| Compound | Space group | Functional | Remark | Result |
|---|---|---|---|---|
| LiLa2RuO6 | C2/m | SevenNet-l3i5 (machine-learned potential) | without LO-TO splitting | highest zone-center phonon 641 cm⁻¹ |
| orthorhombic intermetallic Ir$_{3}$Fe$_{3}$Pd | Cmcm | PBEsol+DMFT | - | theoretical band gap 0.0 eV |